Computed values

intermetallic Nb4FeCu3 (P4/mmm) | GGA-PBEsol (remark: without LO-TO splitting) | highest Γ-point phonon frequency 228 cm^-1
intermetallic GdCoPb5 (P4/mmm) | GGA-PBEsol (remark: without LO-TO splitting) | highest Γ-point phonon frequency 129 cm^-1
Y2ScAlO6 (yttrium scandium aluminum oxide) (R-3) | GGA-PBEsol (remark: without LO-TO splitting) | highest Γ-point phonon frequency 714 cm^-1
Al4Ti3O12 (R-3) | MACE-MPA-0 (machine-learned potential) (remark: without LO-TO splitting) | highest Γ-point phonon frequency 771 cm^-1
NaZnCoH6 (sodium zinc cobalt hydride) (P312) | r²SCAN (remark: without LO-TO splitting) | highest Γ-point phonon frequency 1901 cm^-1
ScCd2Zn (Fm-3m) | GGA-PBEsol (remark: without LO-TO splitting) | highest Γ-point phonon frequency 213 cm^-1
tetragonal CHN | DFT-LDA (remark: without LO-TO splitting) | highest Γ-point phonon frequency 2878 cm^-1
ZrMoN2 (P3m1) | PET-OMat-S (machine-learned potential) (remark: without LO-TO splitting) | highest Γ-point phonon frequency 562 cm^-1
intermetallic Au7AgPdSn3 (Imm2) | PET-OMat-S (machine-learned potential) (remark: without LO-TO splitting) | highest Γ-point phonon frequency 133 cm^-1
intermetallic TiTaIrCo5 (Pmm2) | GGA-PBEsol (remark: without LO-TO splitting) | highest Γ-point phonon frequency 285 cm^-1
intermetallic Ba5In (P4/mmm) | PET-OMat-S (machine-learned potential) (remark: without LO-TO splitting) | highest Γ-point phonon frequency 88 cm^-1
Co6InSb (cobalt indium antimonide) (P4/mmm) | GGA-PBEsol (remark: without LO-TO splitting) | highest Γ-point phonon frequency 258 cm^-1
MoCo3Si2 (molybdenum cobalt silicide) (P4/mmm) | GGA-PBEsol (remark: without LO-TO splitting) | highest Γ-point phonon frequency 390 cm^-1
CBr3F3Ge (C2/m) | SevenNet-l3i5+D3(BJ) (machine-learned potential) (remark: without LO-TO splitting) | highest Γ-point phonon frequency 1083 cm^-1
C6H9FO4 (P212121), at 6 GPa | PET-MAD-S 1.6+D3(BJ) (machine-learned potential) (remark: without LO-TO splitting) | highest Γ-point phonon frequency 3316 cm^-1
CaV3O8 (calcium vanadium oxide) (C2/m) | SevenNet-0 (machine-learned potential) (remark: without LO-TO splitting) | highest Γ-point phonon frequency 904 cm^-1
intermetallic Rh4CuZnGa2 (P4/mmm) | PET-MAD-S 1.6 (machine-learned potential) (remark: without LO-TO splitting) | highest Γ-point phonon frequency 257 cm^-1
intermetallic Ba5Sn (P4/mmm) | GGA-PBEsol (remark: without LO-TO splitting) | highest Γ-point phonon frequency 118 cm^-1
caesium uranate (Cs2UO4) (I4/mmm) | GGA-PBEsol (remark: without LO-TO splitting) | highest Γ-point phonon frequency 661 cm^-1
Pb3Sn2Se2Te3 (C2/m) | GGA-PBEsol (remark: without LO-TO splitting) | highest Γ-point phonon frequency 124 cm^-1
ordered NaMg0.5Cd0.5F3 (R3) | SevenNet-0 (machine-learned potential) (remark: without LO-TO splitting) | highest Γ-point phonon frequency 457 cm^-1
intermetallic CoAu5 (Cmmm) | PET-OMat-S (machine-learned potential) (remark: not the ground state; without LO-TO splitting) | highest Γ-point phonon frequency 149 cm^-1
Nb2PtCo3 (R-3m) | MACE-MPA-0 (machine-learned potential) (remark: without LO-TO splitting) | highest Γ-point phonon frequency 293 cm^-1
KCdBiBr6 (potassium cadmium bismuth bromide) (P312) | PET-OMAD-S (machine-learned potential) (remark: without LO-TO splitting) | highest Γ-point phonon frequency 157 cm^-1